Simulation summary

Compound & Symmetry & Case & Theory & Result \\
\hline
InAgS & Ima2 & - & PBEsol+D3(BJ) & DOS near E$_F$ (about ±0.4 eV) 0.266 states/eV per atom \\
In$_2$ScS$_4$ & R-3m & at the lattice parameters of ScIn$_2$Se$_4$ & r2SCAN+D3(BJ) & calculated band-gap energy 0.00 eV \\
Hg3Zn5S6Se2 & P3m1 & - & r2SCAN meta-GGA & mean atomic volume 22.6 Å³ per atom \\
SrSbVO$_5$ & P-1 & (100)-plane biaxial strain: -1% & HSE06 hybrid DFT & calculated min. direct gap 3.728 eV; ΔE vs. the undeformed cell 0.795 meV/atom; mean in-plane stress (negative in compression) -0.679 GPa \\
RhFeNb$_6$ & Pm-3 & - & WC & DOS near E$_F$ (about ±0.2 eV) 0.759 states/eV per atom \\
Pt2NiGe3 & R3m & - & DFT (PBEsol) & E$_f$ -0.28 eV/atom \\
VSi4C5 & R3m & - & MACE-MPA-0 (machine-learned potential) & E$_f$ -0.17 eV/atom \\
PtHf$_2$Si$_2$ & Immm & - & PET-OMat-S (machine-learned potential) & lowest zone-center optical phonon frequency (negative if imaginary) 80.04 1/cm \\